{"compound": "Ta4CrFe3", "space_group": "P4/mmm", "method": "r2SCAN meta-GGA", "bulk modulus [GPa]": 213}
{"compound": "Sr8AgGa2", "space_group": "C2/m, #12", "method": "r2SCAN meta-GGA", "bulk modulus [GPa]": 18}
{"compound": "Ca2FeRhSn4", "space_group": "Amm2, #38", "method": "r2SCAN meta-GGA", "bulk modulus [GPa]": 65}
{"compound": "PdTl2", "space_group": "I4/mcm", "method": "r2SCAN meta-GGA", "bulk modulus [GPa]": 66}
{"compound": "La2CoIr", "space_group": "Amm2, #38", "method": "r2SCAN meta-GGA", "bulk modulus [GPa]": 58}
{"compound": "KTl", "space_group": "Cmce, #64", "method": "r2SCAN meta-GGA", "bulk modulus [GPa]": 12}
{"compound": "CaMnCoAs2", "space_group": "Cm, #8", "method": "r2SCAN meta-GGA", "bulk modulus [GPa]": 56}
{"compound": "FeCo2CuN", "space_group": "P4/mmm", "method": "r2SCAN meta-GGA", "bulk modulus [GPa]": 200}
{"compound": "ZnRh2Se4", "space_group": "Fd-3m, #227", "method": "r2SCAN meta-GGA", "bulk modulus [GPa]": 95}
{"compound": "CaVNiP2", "space_group": "I-4m2, #119", "method": "r2SCAN meta-GGA", "bulk modulus [GPa]": 72}
{"compound": "Sr2Ca2IrO6", "space_group": "C2, #5", "method": "r2SCAN meta-GGA", "bulk modulus [GPa]": 114}
{"compound": "MnNi4Sn", "space_group": "C2/m, #12", "method": "r2SCAN meta-GGA", "bulk modulus [GPa]": 167}
{"compound": "CsDyMo2O8", "space_group": "P2/c", "method": "r2SCAN meta-GGA", "bulk modulus [GPa]": 40}
{"compound": "Ca2Rh2Al", "space_group": "C2/c, #15", "method": "r2SCAN meta-GGA", "bulk modulus [GPa]": 78}
{"compound": "Ca4Se3S", "space_group": "P4/mmm, #123", "method": "r2SCAN+rVV10", "bulk modulus [GPa]": 56}
{"compound": "LaFeTeO6", "space_group": "P-31c, #163", "method": "r2SCAN+U", "bulk modulus [GPa]": 140}